DFT-PBEsol gives ordered NaIn0.5Ga0.5Te2 in Amm2 a formation energy from the elements of -0.48 eV atom⁻¹.